{"formula": "Li5HF4", "sg": "R-3m, #166", "case": "+3% isotropic strain within the (0001) plane", "xc": "r2SCAN+rVV10", "calculated direct gap Eg,dir [eV]": 6.364}
{"formula": "Ca2AgCuP2", "sg": "P-6m2, #187", "xc": "HSE06", "bulk modulus B0 [GPa]": 70}